Calculated properties

r2SCAN run on Pd at the Σ9 (114)[1-10] symmetric tilt grain boundary in fcc Cu, substituting for Cu 3.2 Å from the boundary plane, one solute atom per 1.08 nm² (remark: this method missed its lab check) finished: segregation energy relative to a substitutional site in bulk Cu (negative = favorable segregation) = 0.04 eV